Task: estimate the r²SCAN molecular dynamics result for the recoil ejection of Hf from the surface of monoclinic HfO2(-111) with a hydroxylated surface of 2.3 μ1-OH and 2.3 bridging OH per nm², in which 0.8 OH per nm² were replaced by Br (single MD trajectory, 22.12 eV outward normal recoil of Hf (6 Hf-O, 1 Hf-Br surface bonds, depth 2.12 Å below the top atom), cell area 1.31 nm², 0 K).
Answer: off-normal angle of the HfBrO(OH) trajectory as it gets clear of the surface 41 deg, tangential translational energy of the HfBrO(OH) fragment as it breaks free of the surface 1.02 eV, rovibrational kinetic energy of HfBrO(OH) as it clears the surface 2.97 eV, lattice kinetic energy as the departing HfBrO(OH) clears the slab 3.26 eV and maximum slab-atom displacement d_max as the HfBrO(OH) clears the surface 0.94 Å

Task: estimate the r²SCAN+rVV10//rev-vdW-DF2 result for the elementary step AlClF* + * → AlF* + Cl* on NiAl(100) with Al termination (remark: this method puts whole depositions too far uphill).
Answer: surface reaction energy ΔE, each adsorbate in its own cell -0.41 eV

Q: What does harmonic transition-state theory on r²SCAN+rVV10//rev-vdW-DF2 give for the bond-breaking step H2O* → OH* + hydrogen adatom on ruthenium (0001) with a preadsorbed CO density of 9.8 nm⁻² (slab cell with a surface area of 1.02 nm²) (remark: the same calculation in rev-vdW-DF2 missed its lab check on clean surfaces' barriers; any barrier to entering the layer is left out)?
A: The log₁₀ of the reaction probability per gas-surface collision at 300 °C, without blocking by the layer is -4.2.

Task: estimate the PBEsol on rescaled r²SCAN geometries result for the Ni-P pair (Ni on Cu's site and P on Cu's site) in Cu (Fm-3m) (108-site supercell, 4.39 Å apart, on lattice sites 4.37 Å apart, sharing 2 host neighbours) (remark: the same calculation in r2SCAN missed its lab check on indium's pairs in Cu and Ag; may not be converged with the k-mesh).
Answer: pair binding energy (positive when binding is favorable) 0.006 eV

Q: What does HSE06 give for the La-La pair (LaHf–LaZr) in ZrHfO4 (Pc, no. 7) (polar orthorhombic phase, Hf and Zr in alternate (001) planes, charge -1, spin 1/2, about C1 symmetry, nucleus: Hf with 7 O at 2.11 to 2.15 Å, 2.14 Å from the atom with the most spin) (remark: this charge is never the stable one; the defect's images may have set the spin's place; the isotropic part lacks core polarization)?
A: The isotropic component of the ¹⁷⁷Hf hyperfine tensor is -15.5 MHz and the dipolar ¹⁷⁷Hf hyperfine coupling constant T (A∥ = a_iso + 2T) is -0.48 MHz.

Task: estimate the r²SCAN molecular dynamics result for one impact of a neutral 25 eV H atom on a-SiO2 bearing 4.1 Si–CH3 groups per nm² (impact along the surface normal, b = 0.98 Å relative to H 1.2 Å above the top and b = 1.54 Å relative to H 1.4 Å above the top, slab at 0 K, depths from the host's highest atom, sign negative above it) (remark: one trajectory, not a mean; a learned potential made the glass).
Answer: net potential-energy increase ΔEp after 5.7 fs 1.41 eV, net potential-energy increase ΔEp after 6.6 fs 1.01 eV, net potential-energy increase ΔEp after 11.2 fs 0.33 eV, net potential-energy increase ΔEp after 15.9 fs 3.68 eV, net potential-energy increase ΔEp after 17.5 fs 10.68 eV and net potential-energy increase ΔEp after 19.3 fs 4.86 eV

Q: What does harmonic transition-state theory on r²SCAN+rVV10//rev-vdW-DF2 give for the elementary step Ni(CH2CHCH2)2(ads) + H(ads) → Ni(CH2CHCH2)(ads) + CH3CHCH2(ads) on NiSi(010) (Ni/Si termination, axes b < a < c) (remark: the same calculation in rev-vdW-DF2 missed its lab check on barriers; a much lower path may exist; only an estimate, as no saddle converged)?
A: The lg(kf/s⁻¹) at 200 °C, site-normalised, unit coverages is -9.8, the lg(kf/s⁻¹) at 300 °C, site-normalised, unit coverages is -5.6, the lg(kf/s⁻¹) at 400 °C, site-normalised, unit coverages is -2.6 and the log₁₀(k_−1/s⁻¹), reverse step, per site with θ = 1 for each reacting adsorbate, T = 300 °C is -16.5.

Task: estimate the rev-vdW-DF2//r²SCAN+rVV10 result for the reaction 1/2 O2(g) → O(surface) on initially bare CoSi2(111), ending in a Si-Co-Si trilayer, after adsorbing 24.6 O per nm² (1.10 nm² cell) (remark: not checked against measurements; a rebuilt layer, which a real surface needn't reach; the slab may be too thin).
Answer: mean ΔE_rxn from zero up to this coverage -3.96 eV and average ΔE of reaction over the coverage range from 16.4 per nm² to the present coverage -3.88 eV

Q: What does HSE06 give for the C-H pair (C_O–H_i) in bixbyite In2O3 (Ia-3, no. 206) (q = 0, S = 1/2, approximately C1 symmetry) (remark: this charge is never the stable one)?
A: The N↑ − N↓ summed over all C atoms is 0.65 electrons, the N↑ − N↓ summed over all H atoms is 0.07 electrons, the N↑ − N↓ summed over all In atoms is 0.06 electrons and the N↑ − N↓ summed over all O atoms is 0.22 electrons.

Task: estimate the RPBE on r²SCAN geometries result for Sn on the C site (SnC) in AlTa2C (P6_3/mmc, no. 194) (remark: not checked against measurements).
Answer: heat of solution of tin (references: bulk Sn, diamond-phase carbon) 9.06 eV

Task: estimate the PBEsol on r²SCAN geometries result for Au impurity in HfC (Fm-3m, no. 225) (Δμi ≤ 0 and vacancy E_f ≥ 0 as the only bounds on the rich limits, no limits from other compounds) (remark: not checked against measurements).
Answer: activation energy for interstitial diffusion at equilibrium under Hf-rich conditions, referenced to the most stable site 7.86 eV and activation energy for interstitial diffusion at equilibrium under C-rich conditions, referenced to the most stable site 6.64 eV

Task: estimate the DD-PBE0 on HSE06 geometries result for Ag on the Al site (AgAl) in AlN (charge -1, spin 1/2, about C3v symmetry, nucleus: N with 4 Al at 1.88 to 1.91 Å, 2.9 Å from the atom with the most spin, mean of 3 alike).
Answer: ¹⁴N isotropic hyperfine coupling constant 2.45 MHz, axial part b of the ¹⁴N hyperfine interaction (A∥ = a_iso + 2b) 1.07 MHz, ¹⁴N nuclear quadrupole coupling constant 0.09 MHz and Voronoi spin population of the atom 0.018 electrons

Q: What does r²SCAN+rVV10 on rescaled r²SCAN geometries give for P bound to the Ti vacancy in TiN (Fm-3m, no. 225) (phosphorus with 3 N in its first coordination shell) (remark: not checked against measurements; the small cell strains the interstitial, raising its energy)?
A: The vacancy trapping energy of interstitial phosphorus neglecting zero-point energy (positive when trapping is favorable) is 5.36 eV and the vacancy trap binding energy for the phosphorus interstitial (attraction positive, r2SCAN ZPVE included) is 5.37 eV.

Q: What does HSE06 give for the Al-Se pair (AlSi–SeSi) in Si (charge 0, spin 1/2, about C3v symmetry, nucleus: Al with 3 Si at 2.41 Å and 1 Se at 2.55 Å, part of the defect, 4.04 Å from the atom with the most spin) (remark: probably depends on the cell's size)?
A: The quadrupole coupling constant CQ(²⁷Al) is 19.3 MHz, the nuclear quadrupole coupling asymmetry η is 0.00, the Voronoi spin population of the atom is 0.024 electrons and the p-orbital spin population in the atom's PAW sphere is 0.005 electrons.

Task: estimate the HSE06 result for the Nb-Sr pair (NbZr–SrZr) in monoclinic ZrO2 (P2_1/c, no. 14) (charge 0, spin 1/2, about C1 symmetry, nucleus: Sr with 7 O at 2.34 to 2.47 Å, part of the defect, 2.38 Å from the atom with the most spin) (remark: this charge is never the stable one).
Answer: Voronoi spin population of the atom 0.017 electrons, s-orbital spin population in the atom's PAW sphere 0.007 electrons, p-orbital spin population in the atom's PAW sphere 0.009 electrons, integrated d spin density inside the atomic PAW sphere 0.009 electrons and f-orbital spin population in the atom's PAW sphere 0.002 electrons

Task: estimate the r2SCAN result for a Ga atom (bonded to 4 O; 3.42 Å from the defect) at interstitial H (charge +1; as a hydroxyl; nearest metals Ga at 2.5 Å, Ga at 2.5 Å, Ga at 2.8 Å, Zn at 3.1 Å and Zn at 3.3 Å) in a-Ga-Zn-O (cation ratio Ga:Zn = 5:1) (remark: not checked against measurements; a learned potential made the glass; without the cell's charged background, about 0.2 eV higher per unit of positive charge; with the core hole its sign may differ).
Answer: initial-state ΔBE(Ga 1s) vs. the Ga mean in the defect-free film 0.16 eV and initial-state ΔBE(Ga 1s) vs. the same atom without the defect 0.10 eV

Task: estimate the rev-vdW-DF2 on r²SCAN+rVV10 geometries result for the reaction Zr-O + H2 → Zr-H + H-O of one molecule with one Zr-O bond in non-crystalline Zr2Al2O7 (at one representative 2.16 Å Zr–O bond, attacked Zr coordinated by 6 O, leaving O by 1 Al and 2 Zr at 117° and 125° to that bond) (remark: barely checked against measurements; a learned potential made the glass; other bonds change too; probably about 0.2 eV too low, to judge by coupled cluster on molecules; the search is unsure in glasses with a metal; the attacked bond doesn't fully break).
Answer: saddle-point energy (isolated molecule + pristine glass taken as zero) 2.52 eV and activation energy Ea from the lowest-energy pre-reaction state at the bond 1.55 eV

Q: What does r²SCAN + T-matrix and Boltzmann transport give for Ni on the Ga site (NiGa) in α-Ga2O3 (R-3c, no. 167) (q = -1, S = 2/2, n_def = 1×10²⁰ cm⁻³, without phonon–carrier scattering, orientational average) (remark: this method missed its lab check on dopants that give free carriers; the defect's scattering is probably a little low; leaves out scattering by the defect's spin or reorientation)?
A: The κ_lat at 300 K with the defect modeled as a pure force-constant perturbation is 16.1 W m⁻¹ K⁻¹.

Q: What does CCSD(T)//ωB97X-D3(BJ) give for the gas-phase oxidative addition Ir(CH2CHCH2)(CO)2 + H2O → IrH(CH2CHCH2)(OH)(CO)2 (remark: the same calculation in ωB97M-V missed its lab check on transition metals' reaction enthalpies)?
A: The enthalpy change of the reaction at 298 K is 24.8 kJ mol⁻¹.

Task: estimate the HSE06 result for Al on Mg's site next to a vacancy of Mg in MgO (Fm-3m) (charge +1, spin 1, about C2v symmetry, nucleus: Mg with 6 O at 2.01 to 2.23 Å, 2.23 Å from the atom with the most spin, mean of 2 alike).
Answer: ²⁵Mg quadrupolar coupling constant CQ 6.35 MHz, nuclear quadrupole coupling asymmetry η 0.08, Voronoi spin population of the atom 0.008 electrons, s-orbital spin population in the atom's PAW sphere -0.002 electrons, p-orbital spin population in the atom's PAW sphere 0.001 electrons and integrated d spin density inside the atomic PAW sphere 0.003 electrons

Q: What does RPBE//rev-vdW-DF2 give for the bond-breaking step CH3CH2I* → CH3CHI* + hydrogen adatom on molybdenum (110) with a preadsorbed CH2CHCHCH2 density of 1.8 nm⁻² (slab cell with a surface area of 1.12 nm²) (remark: the layer has a lower arrangement that the search missed; the clean surface's value is doubtful; only an estimate, as no saddle converged; a reactant or product has no intact minimum; further bonds break past the saddle)?
A: The transition-state destabilisation relative to the clean surface, both energies referenced to the gas (positive = less stable) is 0.10 eV.

Task: estimate the transition-state theory on rev-vdW-DF2//r²SCAN+rVV10 result for the reaction C2H5* + H* → C2H6(g) (recombinative desorption) at a threefold atom at the trench's edge and the dimer atom that it bears (Ga-C2H5 and As-H) on otherwise clean (001) surface of GaAs in the β2(2×4) structure (in-plane supercell area 2.55 nm²) (remark: r2SCAN+rVV10 missed its lab check on barriers; a higher saddle may lie on the way; the surface rearranged as it relaxed).
Answer: log₁₀ of the first-order rate constant for barrier crossing at 400 °C, in s⁻¹ 1.8, log₁₀ of the first-order rate constant for barrier crossing at 550 °C, in s⁻¹ 3.8 and log₁₀ of the first-order rate constant for barrier crossing at 700 °C, in s⁻¹ 5.3

Q: What does DD-RSH-CAM give for As at an interstitial site (As_i) in BiSbTe3 (P2/m, no. 10) (alloy with an ordered atomic arrangement) (remark: a lower state may be missing; a charge may not be stable; a further charge may be stable; this method missed its lab check)?
A: The upper limit of the stable charge-state range is 3 e and the lowest value of q among the stable charge states is -1 e.

Task: estimate the RPBE//rev-vdW-DF2 result for CH adsorbed on (112)-oriented, Si-terminated tetragonal WSi2 after prior adsorption of 4.8 F atoms/nm² (slab cell with a surface area of 1.24 nm²) (remark: the same calculation in rev-vdW-DF2 missed its lab check on clean surfaces).
Answer: formation energy relative to CH4(g) and H2(g) 1.29 eV

Q: What does r²SCAN+rVV10 give for the reaction P(SiH3)3(g) + Cl* → P(SiH3)2* + SiH3Cl(g) (exchange with a surface group; the two bonds swap partners) at a surface Ge atom on chlorine-passivated germanium (111) surface (in-plane supercell area 1.25 nm²)?
A: The ΔE_ZPE of adsorption, prior to reaction is 0.00 eV and the ΔZPE of reaction (separated reactants → separated products) is 0.05 eV.

Task: estimate the r²SCAN+rVV10 result for single Pb atom on free-standing graphene with a six-atom vacancy (one ring removed) whose 6 edge atoms are each terminated by one F (where the atom settles on the sheet).
Answer: q_Bader(Pb) 0.86 e, Hirshfeld magnetic moment of Pb 0.00 μB, total magnetic moment 0.0 μB and closest Pb–C distance 2.41 Å

Q: What does ωB97X-D3(BJ) give for the transition state of the gas-phase protolysis GaH(C2H5)2 + H2 → GaH2(C2H5) + C2H6 (singlet path)?
A: The distance between the Ga and C atoms of the bond being broken is 2.20 Å, the Mayer bond order of the breaking Ga–C bond is 0.58, the breaking H–H bond length is 1.06 Å, the Mayer bond order of the breaking H-H bond is 0.39, the length of the forming Ga–H bond is 1.79 Å and the forming-bond Ga-H Mayer BO is 0.47.

Q: What does ωB97M-V//ωB97X-D3(BJ) give for gaseous CoF(iPr-amd)⁺ (quintet, cation of: (N,N'-diisopropylacetamidinato)fluorocobalt) (remark: the triplet is spin-contaminated, so the true gap may differ much; a ground state's spin is unsure)?
A: The quintet-to-triplet electronic energy change is 0.08 eV.

Q: What does r²SCAN on r²SCAN+rVV10 geometries give for a C atom (bonded to 3 H and C; one of 9 alike) of intact adsorbed Ta(NtBu)(NEt2)3 on clean Ir(111) surface (coverage 0.63 × 10¹⁴ cm⁻²) (remark: a charge-transfer final state, so the main line may lie higher)?
A: The final-state Bader charge of C, including the core-hole charge is -1.09 e and the number of electrons gained by the adsorbate on core-hole formation from Bader analysis, which overestimates the charge transfer is 0.57.

Task: estimate the r²SCAN ΔSCF on r²SCAN+rVV10 geometries result for a C atom (in a molecule with no bond to the surface; bonded to 3 H and C) of intact adsorbed BuPO3H2 on hydroxylated α-Al2O3(0001), with 15.3 bridging OH per nm² (coverage 0.73 per nm²) (remark: not checked against measurements).
Answer: core-level C 1s binding-energy shift (relative to C bonded to 3 H and C in gaseous BuPO3H2) -0.81 eV, initial-state part of the C 1s shift (relative to C bonded to 3 H and C in gaseous BuPO3H2) -0.37 eV and final-state (screening) part of the C 1s shift (relative to C bonded to 3 H and C in gaseous BuPO3H2) -0.44 eV

Task: estimate the r²SCAN+rVV10 result for an F atom (in F5Mo; bonded to Mo, and to Sn of the surface) of reacted MoF6 (split into F5Mo (on O and Sn) and F (on Sn)) on bare rutile SnO2(110) (coverage 0.78 per nm²) (remark: other products may be lower).
Answer: length of the F–Mo bond 2.05 Å, fluorine–tin bond distance to the surface 2.12 Å and z coordinate relative to the highest non-hydrogen atom of the slab without adsorbate 0.6 Å

Q: What does PBEsol on HSE06 geometries give for the C-Hf pair (CSi–HfSi) in β-Si3N4 (charge +1, spin 1/2, about C1 symmetry, nucleus: Si with 4 N at 1.70 to 1.77 Å, 3.28 Å from the atom with the most spin)?
A: The Voronoi spin population of the atom is 0.003 electrons.